Relaxed structures from a DFT study of interstitial H near the interface of HfO2/SiO2 on Si0.75Ge0.25(001) strained to Si

They can include metastable forms and reference structures, such as a clean host or a free molecule. Learned potentials proposed many of the starting structures, and made any amorphous part.

A periodic cell (Ge22H5Hf33O130Si100, charge +1), relaxed in HSE06:
290
Lattice="10.8885 0 0 0 10.8885 0 1.0626 -0.3853 38.1647" pbc="T T T"
O 2.831 2.778 0.12
Si 4.038 3.869 0.23
O 8.297 8.156 0.166
Si 9.469 9.28 0.205
Si 1.587 1.756 0.336
Si 1.988 7.074 0.292
Si 4.051 9.407 0.275
Si 7.196 6.995 0.404
Si 7.49 1.814 0.496
Si 9.121 3.58 0.495
Ge 2.815 0.069 1.548
Si 0.233 8.148 1.5
Si 8.507 0.065 1.633
Si 5.665 2.786 1.615
Si 3.061 5.522 1.633
Ge 5.567 8.193 1.621
Ge 8.287 5.401 1.739
Ge 10.936 2.764 1.763
Si 4.28 1.389 2.934
Ge 1.538 4.231 2.98
Si 9.794 6.804 2.955
Si 1.501 9.534 2.967
Ge 6.999 9.632 2.951
Si 6.896 4.106 3.135
Si 4.318 6.821 3.106
Si 9.748 1.306 3.174
Ge 2.91 2.754 4.337
Ge 8.379 8.177 4.324
Si 5.595 0.054 4.359
Si 8.327 2.729 4.416
Si 0.183 5.52 4.421
Si 2.893 8.214 4.358
Si 0.241 -0.032 4.462
Si 5.63 5.489 4.508
Si 6.953 1.382 5.732
Si 1.545 6.868 5.735
Si 4.265 9.566 5.749
Si 1.568 1.388 5.785
Si 4.232 4.121 5.765
Si 9.714 4.114 5.761
Si 7.021 6.855 5.804
Si 9.715 9.534 5.753
Ge 8.332 0.02 7.111
Si 2.947 0.063 7.139
Ge 5.584 2.729 7.117
Si 11.077 2.753 7.137
Ge 2.878 5.495 7.14
Si 8.389 5.497 7.141
Si 5.631 8.214 7.143
Ge 11.039 8.158 7.143
Si 9.712 1.391 8.492
Si 1.516 4.122 8.531
Ge 6.969 4.146 8.493
Si 4.289 6.836 8.515
Ge 1.54 9.588 8.5
Si 6.981 9.557 8.534
Si 4.263 1.391 8.565
Si 9.699 6.811 8.577
Si 5.665 0.05 9.904
Si 11.015 0.026 9.867
Ge 8.338 2.742 9.897
Si 2.92 2.811 9.881
Si 5.596 5.475 9.904
Si 11.066 5.462 9.931
Ge 2.916 8.184 9.912
Si 8.332 8.202 9.906
Si 1.518 1.414 11.102
Si 6.967 6.822 11.229
Si 4.317 9.587 11.232
Si 6.957 1.413 11.336
Si 4.274 4.14 11.334
Si 9.677 4.127 11.266
Si 1.523 6.827 11.306
Si 9.677 9.561 11.296
Ge 2.913 0.118 12.477
Ge 11.026 2.666 12.529
Si 8.365 0.081 12.684
Si 5.626 2.772 12.746
Si 2.93 5.548 12.681
Ge 8.289 5.474 12.667
Ge 5.578 8.116 12.651
Si 11.066 8.218 12.654
Ge 1.53 4.081 13.873
Si 1.61 9.616 13.862
Si 4.221 1.375 14.028
Si 9.732 6.838 14.021
Ge 6.766 9.75 13.998
Si 9.747 1.34 14.075
Si 6.956 4.124 14.163
Si 4.181 6.905 14.185
Si 2.598 2.517 15.234
Si 10.887 5.215 15.218
Si 0.52 0.176 15.308
Si 8.673 2.978 15.327
Si 3.21 8.774 15.336
H 7.9 9.155 15.266
Si 5.816 5.791 15.441
Si 4.948 10.468 15.371
O 1.531 1.386 15.731
Si 8.365 7.701 15.713
O 9.761 4.134 15.768
O 6.968 6.917 15.773
H 0.74 5.844 16.327
O 3.074 3.287 16.571
H 5.391 -0.026 16.735
O 8.175 2.186 16.659
O 11.176 10.229 16.702
O 2.46 8.655 16.808
O 5.183 5.437 16.889
O 8.935 7.928 17.197
Si 1.277 9.37 17.691
O 6.522 3.557 18.044
Si 2.635 3.357 18.132
Si 7.889 2.697 18.176
O 1.114 3.943 18.245
O 10.129 5.862 18.227
Si 5.364 4.653 18.29
O 11.25 8.245 18.397
Si 9.86 7.432 18.454
O 9.272 3.43 18.635
O 2.729 1.882 18.748
O 3.873 4.205 18.766
O 1.975 10.278 18.82
Si 10.557 4.425 18.86
O 7.468 1.482 19.124
O 5.983 5.567 19.465
Si 2.096 0.752 19.701
O 9.059 7.697 19.844
O 0.599 1.272 20.065
O 6.705 10.047 20.141
Si 7.562 0.523 20.419
O 10.762 4.643 20.425
O 9.163 0.256 20.583
O 2.961 0.552 21.035
Si 6.41 5.178 20.988
Si 10.418 1.018 21.229
O 7.849 4.514 21.243
Si 9.221 7.965 21.443
Hf 6.02 8.784 21.485
O 5.295 4.157 21.601
O 6.412 6.648 21.683
O 7.106 1.179 21.809
O 3.26 5.744 21.839
O 10.38 8.935 21.793
Hf 9.722 4.433 22.034
O 4.175 8.206 22.022
O 10.045 2.389 22.079
O 7.876 8.545 22.237
O 2.88 3.127 22.333
O 9.342 6.551 22.273
O 1.579 7.698 22.315
Si 3.903 4.357 22.366
O 11.07 0.262 22.503
Si 3.038 7.179 22.537
O 5.429 10.247 22.752
Hf 3.163 1.023 22.956
O 11.294 4.788 23.329
Hf 0.727 9.223 23.31
Hf 7.592 6.625 23.525
O 2.622 9.943 23.451
Hf 6.602 0.831 23.705
O 4.916 1.923 23.746
O 1.606 1.806 23.89
O 3.855 4.587 24.018
O 6.486 4.995 23.995
Hf 10.457 1.524 24.131
O 8.87 4.845 24.127
O 8.425 1.968 24.178
O 3.371 7.204 24.208
O 5.895 7.599 24.219
Hf 4.46 9.186 24.311
Hf 1.862 3.816 24.355
O 11.485 7.811 24.831
Hf 10.442 6.019 24.91
O 10.662 10.591 24.904
O 8.751 7.429 24.966
O 6.237 10.142 25.067
O 3.728 0.318 25.234
Hf 7.51 3.59 25.194
Hf 5.054 5.902 25.163
O 11.023 3.047 25.43
O 1.394 5.469 25.631
O 6.591 1.662 25.702
Hf 4.553 2.174 25.883
O 2.731 2.991 26.065
O 5.597 3.993 26.1
Hf 2.172 7.302 26.187
O 3.723 8.762 26.201
O 6.715 6.25 26.494
O 3.77 6.013 26.679
O 8.623 9.752 26.694
O 9.806 5.98 26.783
Hf 6.841 -0.262 26.933
O 1.47 0.758 27.025
Hf 8.316 7.567 26.964
O 1.295 9.105 27.044
Hf 10.54 10.412 26.964
O 7.999 3.739 27.085
Hf 3.031 10.457 27.086
O 9.941 1.44 27.21
Hf 0.949 2.694 27.336
O 4.705 0.882 27.518
O 6.521 8.802 27.733
Hf 6.524 4.905 28.07
O 1.958 6.885 28.238
O 9.988 7.918 28.195
O 7.273 1.122 28.356
O 10.399 3.895 28.373
O 2.255 3.767 28.491
Hf 8.886 2.48 28.552
O 4.921 3.665 28.634
Hf 3.393 5.45 28.664
O 8.038 6.16 28.716
Hf 9.97 5.838 28.921
O 5.231 6.38 29.016
O 2.782 9.703 29.043
O 10.634 10.312 29.038
Hf 0.846 8.494 29.147
Hf 5.607 1.868 29.371
O 0.931 1.85 29.525
O 7.309 3.448 29.578
Hf 5.779 8.318 29.561
O 5.415 10.466 29.814
O 3.742 1.493 30.067
O 11.079 6.919 30.283
O 9.278 1.856 30.441
Hf 2.364 2.951 30.373
O 2.905 5.088 30.545
O 7.391 8.201 30.543
Hf 3.622 10.352 30.691
Hf 10.902 0.468 30.753
O 9.55 4.635 30.918
O 4.421 8.466 31.065
O 0.911 9.342 31.053
O 5.863 2.48 31.412
Hf 7.937 3.224 31.567
O 1.956 0.832 31.767
O 1.07 3.671 31.83
Si 10.591 4.48 32.132
Si 7.723 8.392 32.108
O 3.515 3.369 32.23
O 7.08 4.906 32.249
Hf 11.168 7.847 32.306
O 9.888 0.08 32.446
O 2.405 7.198 32.428
O 9.18 7.827 32.37
O 7.475 9.935 32.492
Hf 2.524 5.172 32.622
Si 4.837 2.583 32.677
O 7.822 1.69 32.804
O 11.249 5.794 32.784
O 6.513 7.574 32.919
O 3.224 9.826 32.868
Si 8.42 0.23 33.093
O 4.26 1.105 33.051
O 4.737 5.937 33.109
Hf 4.065 7.938 33.126
Si 2.753 0.459 33.156
O 9.776 3.571 33.238
Si 6.385 5.925 33.252
O 5.432 3.3 34.015
O 11.197 8.7 34.1
O 1.925 0.771 34.469
O 2.442 5.186 34.585
O 8.269 0.05 34.717
O 7.192 5.829 34.667
Si 9.985 3.417 34.894
O 3.427 7.595 34.986
O 11.509 2.87 35.243
O 8.799 2.485 35.435
O 9.632 4.891 35.441
O 9.27 7.446 35.417
O 3.488 2.517 35.504
Si 5.111 2.775 35.536
Si 10.764 8.121 35.528
Si 1.955 1.943 35.594
Si 8.492 6.044 35.621
Si 2.446 6.437 35.6
Si 7.806 1.226 35.716
O 6.196 1.553 35.672
O 11.834 6.972 35.9
O 5.438 3.765 36.796
O 10.808 9.195 36.781
O 1.86 1.25 37.056
O 2.848 5.863 37.074
O 7.87 5.981 37.121
O 8.108 0.769 37.229
H 5.765 9.598 37.236
H 10.684 3.637 37.347
O 3.988 7.936 37.983

A periodic cell (Ge22H5Hf33O130Si100, net moment 1 μB), relaxed in HSE06:
290
Lattice="10.8885 0 0 0 10.8885 0 1.0626 -0.3853 38.1647" pbc="T T T"
O 2.796 2.801 0.098
O 8.259 8.179 0.136
Si 4.008 3.886 0.228
Si 9.437 9.297 0.197
Si 1.558 1.773 0.335
Si 1.953 7.091 0.294
Si 4.006 9.426 0.259
Si 7.164 7.015 0.394
Si 7.458 1.833 0.496
Si 9.085 3.602 0.485
Ge 2.782 0.088 1.542
Si 0.194 8.166 1.495
Si 8.474 0.084 1.625
Si 5.629 2.805 1.609
Si 3.029 5.543 1.628
Ge 5.526 8.213 1.598
Ge 10.901 2.787 1.75
Ge 8.253 5.424 1.73
Si 4.239 1.414 2.928
Si 9.752 6.83 2.949
Ge 6.951 9.657 2.93
Ge 1.497 4.257 2.968
Si 1.46 9.559 2.958
Si 6.857 4.132 3.125
Si 4.282 6.848 3.095
Si 9.711 1.332 3.163
Si 5.553 0.078 4.346
Ge 2.865 2.78 4.324
Si 2.852 8.24 4.347
Ge 8.327 8.207 4.305
Si 8.287 2.755 4.405
Si 0.141 5.546 4.41
Si 0.199 -0.005 4.452
Si 5.591 5.517 4.496
Si 6.908 1.408 5.717
Si 4.186 4.149 5.747
Si 1.499 6.897 5.722
Si 4.219 9.596 5.738
Si 9.656 9.566 5.73
Si 1.522 1.42 5.774
Si 9.671 4.144 5.75
Si 6.975 6.89 5.791
Si 2.898 0.094 7.124
Ge 8.286 0.054 7.102
Ge 5.535 2.756 7.096
Si 11.031 2.784 7.128
Ge 2.833 5.522 7.123
Si 8.343 5.533 7.123
Si 5.585 8.247 7.133
Ge 10.973 8.186 7.112
Si 4.215 1.423 8.549
Si 9.656 1.437 8.485
Si 1.47 4.157 8.521
Ge 6.915 4.184 8.462
Si 4.233 6.871 8.498
Ge 1.457 9.628 8.456
Si 6.932 9.593 8.525
Si 9.65 6.844 8.566
Si 10.956 0.062 9.85
Si 5.614 0.09 9.893
Si 2.874 2.845 9.868
Ge 8.279 2.798 9.881
Si 5.547 5.506 9.877
Si 11.021 5.497 9.923
Ge 2.822 8.221 9.854
Si 8.282 8.235 9.894
Si 1.463 1.451 11.085
Si 6.907 6.849 11.206
Si 4.221 9.607 11.154
Si 6.919 1.462 11.32
Si 4.231 4.176 11.319
Si 9.625 4.174 11.261
Si 1.472 6.868 11.298
Si 9.624 9.604 11.283
Ge 2.87 0.15 12.44
Ge 10.97 2.696 12.521
Ge 5.465 8.159 12.546
Si 11.004 8.25 12.649
Si 8.274 0.095 12.657
Si 5.59 2.824 12.74
Si 2.887 5.581 12.67
Ge 8.264 5.551 12.667
Si 1.568 9.652 13.834
Ge 1.472 4.127 13.864
Ge 6.727 9.671 13.892
Si 9.686 1.345 14.046
Si 4.185 1.397 13.992
Si 9.642 6.947 14.064
Si 6.935 4.192 14.155
Si 4.156 6.94 14.154
Si 2.564 2.539 15.194
Si 10.82 5.284 15.191
Si 0.48 0.208 15.291
Si 8.648 3.011 15.3
Si 3.194 8.818 15.282
Si 4.964 10.475 15.268
Si 5.849 5.91 15.428
O 1.478 1.432 15.717
O 6.919 7.107 15.739
O 9.726 4.171 15.755
Si 8.35 7.886 15.819
H 8.203 9.36 15.789
H 0.69 5.873 16.314
O 3.121 3.258 16.538
H 5.389 -0.045 16.649
O 8.197 2.204 16.649
O 11.164 10.258 16.699
O 2.45 8.684 16.769
O 5.274 5.474 16.892
O 8.908 7.639 17.321
Si 1.27 9.378 17.659
Si 2.733 3.303 18.104
O 6.618 3.585 18.098
Si 7.96 2.686 18.175
O 1.21 3.851 18.28
Si 5.439 4.67 18.274
O 10.331 5.798 18.36
O 11.256 8.255 18.388
Si 9.933 7.341 18.509
O 2.843 1.832 18.738
O 9.363 3.373 18.653
O 3.96 4.17 18.733
O 1.972 10.263 18.816
Si 10.673 4.328 18.909
O 7.536 1.464 19.125
O 6.005 5.581 19.487
Si 2.153 0.731 19.681
O 9.151 7.612 19.92
O 0.675 1.299 20.079
O 6.791 10.018 20.153
Si 7.638 0.505 20.414
O 10.855 4.491 20.49
O 9.24 0.24 20.593
O 3.011 0.516 21.025
Si 6.441 5.155 20.991
Si 10.496 1.004 21.233
O 7.888 4.504 21.256
Si 9.272 7.917 21.497
Hf 6.075 8.748 21.469
O 5.331 4.128 21.61
O 6.439 6.612 21.716
O 7.17 1.151 21.81
O 3.294 5.72 21.85
O 10.386 8.929 21.874
O 10.078 2.343 22.12
Hf 9.755 4.391 22.051
O 4.228 8.18 22.057
O 2.905 3.103 22.329
O 9.406 6.513 22.347
O 1.623 7.687 22.315
O 7.905 8.488 22.264
Si 3.934 4.327 22.366
O 11.177 0.251 22.498
Si 3.077 7.155 22.545
O 5.504 10.197 22.748
Hf 3.18 1.005 22.935
Hf 0.78 9.208 23.33
O 11.321 4.759 23.354
Hf 7.614 6.581 23.545
O 2.682 9.922 23.457
Hf 6.64 0.803 23.694
O 4.942 1.877 23.732
O 1.65 1.792 23.916
O 3.886 4.547 24.024
O 6.508 4.95 24.016
Hf 10.497 1.501 24.133
O 8.459 1.934 24.201
O 8.894 4.807 24.164
O 3.398 7.168 24.219
O 5.925 7.555 24.256
Hf 4.507 9.151 24.306
Hf 1.892 3.796 24.371
O 11.519 7.789 24.841
Hf 10.466 6.001 24.912
O 10.695 10.565 24.906
O 8.771 7.405 24.983
O 6.266 10.117 25.071
Hf 7.538 3.555 25.212
Hf 5.076 5.865 25.177
O 3.755 0.296 25.255
O 11.049 3.016 25.443
O 1.415 5.446 25.647
O 6.61 1.633 25.704
Hf 4.572 2.143 25.875
O 2.758 2.974 26.086
O 5.62 3.962 26.125
Hf 2.2 7.279 26.195
O 3.747 8.739 26.201
O 6.736 6.225 26.511
O 3.793 5.986 26.692
O 8.646 9.732 26.7
O 9.831 5.962 26.792
Hf 6.868 10.612 26.933
O 1.491 0.734 27.033
Hf 8.336 7.544 26.973
Hf 10.564 10.39 26.968
O 8.021 3.717 27.103
O 1.319 9.084 27.051
Hf 3.056 10.436 27.086
O 9.959 1.415 27.221
Hf 0.972 2.671 27.344
O 4.724 0.874 27.529
O 6.533 8.793 27.738
Hf 6.544 4.884 28.084
O 1.983 6.869 28.248
O 10.01 7.902 28.2
O 7.291 1.104 28.365
O 10.42 3.873 28.38
O 2.268 3.751 28.503
Hf 8.907 2.458 28.561
O 4.934 3.662 28.662
Hf 3.416 5.428 28.677
O 8.061 6.139 28.726
Hf 9.993 5.818 28.923
O 5.25 6.369 29.027
O 10.653 10.294 29.043
O 2.804 9.684 29.051
Hf 0.867 8.475 29.152
Hf 5.619 1.851 29.376
O 0.943 1.83 29.53
O 7.324 3.424 29.585
Hf 5.785 8.31 29.563
O 5.428 10.461 29.829
O 3.752 1.482 30.072
O 11.098 6.901 30.286
Hf 2.371 2.936 30.381
O 9.294 1.839 30.451
O 7.399 8.194 30.538
O 2.911 5.075 30.554
Hf 3.632 10.343 30.699
Hf 10.913 0.449 30.759
O 9.559 4.623 30.913
O 4.43 8.457 31.07
O 0.923 9.327 31.058
O 5.868 2.469 31.417
Hf 7.946 3.21 31.573
O 1.964 0.819 31.769
O 1.072 3.656 31.835
Si 10.594 4.469 32.131
Si 7.729 8.375 32.106
O 3.515 3.354 32.235
O 7.079 4.894 32.239
Hf 11.174 7.833 32.309
O 2.408 7.186 32.429
O 9.184 7.805 32.361
O 9.893 0.062 32.451
O 7.483 9.916 32.496
Hf 2.527 5.159 32.629
Si 4.84 2.572 32.68
O 7.824 1.671 32.799
O 11.252 5.78 32.786
O 6.515 7.558 32.91
O 3.229 9.815 32.873
Si 8.424 0.215 33.097
O 4.266 1.093 33.053
O 4.736 5.924 33.105
Hf 4.067 7.926 33.13
Si 2.757 0.448 33.161
O 9.765 3.563 33.23
Si 6.383 5.91 33.245
O 5.431 3.299 34.013
O 11.188 8.702 34.092
O 1.92 0.764 34.465
O 2.441 5.182 34.589
O 8.262 0.044 34.72
O 7.188 5.817 34.657
Si 9.973 3.413 34.891
O 3.424 7.587 34.983
O 11.499 2.866 35.225
O 8.783 2.483 35.419
O 9.624 4.89 35.428
O 9.26 7.445 35.397
O 3.476 2.515 35.486
Si 5.099 2.777 35.536
Si 10.751 8.126 35.522
Si 1.944 1.941 35.588
Si 8.484 6.043 35.616
Si 2.437 6.436 35.602
Si 7.792 1.224 35.714
O 6.182 1.55 35.662
O 11.822 6.975 35.882
O 5.421 3.771 36.787
O 10.791 9.202 36.767
O 1.841 1.253 37.047
O 2.825 5.867 37.077
O 7.854 5.987 37.108
O 8.089 0.778 37.226
H 5.71 9.616 37.213
H 10.641 3.647 37.33
O 3.938 7.959 37.964

A periodic cell (Ge22H5Hf33O130Si100, charge -1), relaxed in HSE06:
290
Lattice="10.8885 0 0 0 10.8885 0 1.0626 -0.3853 38.1647" pbc="T T T"
O 2.818 2.766 0.09
O 8.285 8.142 0.134
Si 4.024 3.858 0.24
Si 9.454 9.269 0.212
Si 1.576 1.745 0.343
Si 1.973 7.065 0.303
Si 4.034 9.394 0.281
Si 7.181 6.988 0.409
Si 7.472 1.802 0.508
Si 9.103 3.566 0.5
Si 0.216 8.137 1.507
Si 8.486 0.049 1.641
Ge 2.799 0.056 1.554
Si 5.646 2.773 1.622
Si 3.042 5.51 1.64
Ge 5.552 8.184 1.626
Ge 8.272 5.391 1.739
Ge 10.923 2.754 1.765
Si 4.261 1.378 2.944
Ge 1.521 4.219 2.991
Si 9.777 6.792 2.961
Si 1.483 9.524 2.975
Ge 6.981 9.619 2.964
Si 6.88 4.096 3.139
Si 4.303 6.81 3.112
Si 9.732 1.294 3.177
Ge 2.892 2.741 4.348
Ge 8.362 8.162 4.334
Si 5.575 0.044 4.37
Si 8.31 2.717 4.422
Si 0.164 5.51 4.43
Si 2.876 8.203 4.366
Si 0.22 -0.043 4.47
Si 5.615 5.478 4.513
Si 6.934 1.373 5.742
Si 1.524 6.86 5.744
Si 1.548 1.375 5.795
Si 4.216 4.111 5.771
Si 9.696 4.102 5.772
Si 7.005 6.84 5.816
Si 9.691 9.522 5.76
Si 4.245 9.556 5.761
Ge 8.308 0.006 7.122
Ge 5.566 2.723 7.128
Si 11.057 2.738 7.148
Ge 2.861 5.484 7.145
Si 2.923 0.052 7.153
Si 8.371 5.482 7.158
Si 5.617 8.205 7.152
Ge 11.015 8.15 7.151
Si 9.689 1.376 8.502
Si 1.5 4.111 8.537
Ge 6.952 4.131 8.515
Si 4.271 6.828 8.517
Ge 1.506 9.582 8.511
Si 4.245 1.382 8.575
Si 9.68 6.805 8.592
Si 6.958 9.547 8.555
Si 5.637 0.045 9.923
Si 10.978 0.009 9.888
Ge 8.311 2.708 9.916
Si 2.901 2.801 9.893
Si 5.582 5.478 9.912
Si 11.058 5.453 9.938
Ge 2.898 8.183 9.903
Si 8.311 8.192 9.928
Si 1.49 1.404 11.11
Si 4.285 9.569 11.234
Si 4.266 4.131 11.339
Si 9.656 4.114 11.253
Si 1.526 6.822 11.306
Si 6.922 6.834 11.255
Si 9.642 9.557 11.335
Si 6.958 1.368 11.376
Ge 2.879 0.1 12.485
Ge 10.994 2.657 12.534
Ge 8.295 5.481 12.643
Si 5.622 2.764 12.748
Si 2.948 5.557 12.69
Ge 5.581 8.204 12.671
Si 11.039 8.175 12.652
Si 8.259 -0.021 12.768
Ge 1.511 4.099 13.846
Si 1.565 9.592 13.871
Si 4.226 1.345 14.017
Si 9.655 6.87 14.027
Si 9.705 1.302 14.051
Si 6.955 4.151 14.143
Si 4.219 6.922 14.181
Ge 6.932 9.481 14.248
Si 2.593 2.517 15.173
Si 10.846 5.244 15.166
Si 0.482 0.18 15.31
Si 8.673 2.984 15.281
Si 3.212 8.784 15.314
Si 4.998 10.427 15.308
Si 5.939 5.897 15.439
H 9.363 9.283 15.484
Si 8.405 8.077 15.614
O 1.507 1.411 15.669
O 9.778 4.112 15.752
O 7.118 6.93 15.784
H 0.72 5.842 16.283
O 3.076 3.279 16.529
O 8.167 2.218 16.642
H 5.259 -0.035 16.715
O 2.46 8.663 16.808
O 11.241 10.347 16.785
O 5.248 5.465 16.867
O 8.803 7.923 17.259
Si 1.288 9.379 17.689
Si 2.654 3.36 18.078
O 6.539 3.565 18.111
Si 7.914 2.716 18.15
O 1.137 3.949 18.246
O 10.153 5.892 18.241
Si 5.381 4.678 18.251
Si 9.811 7.468 18.396
O 11.218 8.278 18.387
O 9.293 3.444 18.641
O 2.745 1.888 18.725
O 3.889 4.212 18.724
Si 10.577 4.451 18.82
O 2.01 10.237 18.872
O 7.531 1.491 19.118
O 5.959 5.586 19.472
Si 2.12 0.751 19.664
O 9.083 7.687 19.871
O 0.624 1.279 20.056
O 6.736 10.062 20.148
Si 7.594 0.542 20.404
O 10.776 4.637 20.41
O 9.185 0.25 20.626
O 2.984 0.589 21.02
Si 6.4 5.175 20.97
Si 10.455 1.024 21.217
O 7.846 4.534 21.267
Si 9.233 7.955 21.444
Hf 6.042 8.772 21.441
O 5.297 4.148 21.608
O 6.39 6.635 21.698
O 7.116 1.2 21.797
O 3.27 5.756 21.845
O 10.35 8.951 21.866
Hf 9.738 4.44 21.991
O 10.067 2.388 22.085
O 4.198 8.219 22.078
O 7.866 8.514 22.237
O 2.863 3.148 22.34
O 9.368 6.549 22.305
O 1.592 7.716 22.315
Si 3.905 4.363 22.362
O 11.134 0.281 22.493
Si 3.046 7.186 22.544
O 5.48 10.223 22.736
Hf 3.148 1.037 22.923
O 11.293 4.789 23.331
Hf 0.743 9.239 23.315
Hf 7.589 6.602 23.507
O 2.647 9.959 23.451
Hf 6.608 0.833 23.674
O 4.909 1.908 23.728
O 1.618 1.82 23.909
O 3.861 4.584 24.02
O 6.482 4.977 24.01
Hf 10.467 1.538 24.108
O 8.868 4.84 24.143
O 8.432 1.964 24.181
O 3.366 7.195 24.219
O 5.9 7.577 24.248
Hf 4.483 9.175 24.284
Hf 1.865 3.826 24.351
O 11.486 7.822 24.834
Hf 10.438 6.028 24.889
O 10.666 10.605 24.898
O 8.738 7.425 24.963
O 6.242 10.142 25.059
Hf 7.52 3.586 25.193
Hf 5.057 5.895 25.17
O 3.734 0.322 25.256
O 11.022 3.048 25.433
O 1.387 5.476 25.629
O 6.588 1.66 25.691
Hf 4.551 2.169 25.866
O 2.734 3.001 26.071
O 5.601 3.989 26.122
Hf 2.175 7.306 26.18
O 3.725 8.762 26.19
O 6.712 6.252 26.512
O 3.767 6.01 26.684
O 8.629 9.753 26.689
O 9.806 5.987 26.775
Hf 6.85 -0.254 26.914
O 1.476 0.759 27.03
Hf 8.316 7.563 26.952
O 1.299 9.109 27.044
Hf 10.548 10.416 26.953
O 8.001 3.737 27.091
Hf 3.042 10.458 27.077
O 9.945 1.44 27.216
Hf 0.953 2.696 27.326
O 4.708 0.897 27.524
O 6.515 8.82 27.73
Hf 6.524 4.902 28.073
O 1.958 6.89 28.239
O 9.99 7.92 28.192
O 7.275 1.125 28.352
O 10.402 3.897 28.37
O 2.25 3.773 28.492
Hf 8.889 2.482 28.551
O 4.916 3.679 28.659
Hf 3.394 5.453 28.665
O 8.043 6.154 28.719
Hf 9.974 5.841 28.909
O 5.229 6.39 29.019
O 2.789 9.701 29.046
O 10.636 10.314 29.035
Hf 0.846 8.495 29.143
Hf 5.604 1.867 29.368
O 0.929 1.852 29.529
O 7.308 3.443 29.58
Hf 5.773 8.328 29.554
O 5.415 10.479 29.826
O 3.737 1.497 30.066
O 11.079 6.919 30.279
O 9.278 1.854 30.44
Hf 2.362 2.956 30.369
O 2.897 5.093 30.546
O 7.385 8.204 30.534
Hf 10.9 0.467 30.749
Hf 3.619 10.358 30.693
O 9.549 4.631 30.916
O 4.422 8.473 31.066
O 0.907 9.341 31.052
O 5.859 2.479 31.413
Hf 7.935 3.222 31.567
O 1.953 0.827 31.765
O 1.067 3.668 31.83
Si 10.587 4.476 32.132
Si 7.719 8.389 32.1
O 3.512 3.37 32.227
O 7.074 4.906 32.241
Hf 11.165 7.846 32.306
O 9.885 0.077 32.443
O 2.4 7.198 32.424
O 9.176 7.822 32.355
O 7.474 9.931 32.487
Hf 2.519 5.17 32.623
Si 4.832 2.583 32.678
O 7.818 1.683 32.794
O 11.245 5.792 32.78
O 6.511 7.571 32.912
O 3.219 9.824 32.87
O 4.254 1.102 33.042
Si 8.417 0.227 33.092
O 4.734 5.936 33.102
Hf 4.059 7.936 33.127
Si 2.746 0.457 33.157
O 9.769 3.568 33.235
Si 6.381 5.922 33.248
O 5.426 3.298 34.015
O 11.181 8.702 34.094
O 1.915 0.767 34.465
O 2.443 5.186 34.581
O 8.261 0.047 34.712
O 7.186 5.825 34.659
Si 9.977 3.413 34.897
O 3.42 7.591 34.979
O 11.503 2.866 35.23
O 8.786 2.479 35.419
O 9.622 4.889 35.432
O 9.259 7.442 35.398
O 3.478 2.512 35.485
Si 5.102 2.772 35.541
Si 10.75 8.121 35.528
Si 1.947 1.937 35.598
Si 8.481 6.042 35.625
Si 2.44 6.434 35.604
Si 7.797 1.22 35.72
O 6.187 1.546 35.657
O 11.822 6.966 35.872
O 5.429 3.758 36.794
O 10.8 9.187 36.778
O 1.851 1.24 37.049
O 2.83 5.86 37.072
O 7.854 5.977 37.115
O 8.099 0.765 37.225
H 5.743 9.583 37.236
H 10.649 3.603 37.338
O 3.974 7.921 37.972
